DFT results

ordered Mg0.2Cd0.8Te [I-4, #82] by r2SCAN+rVV10 → volume 34.3 Å³ per atom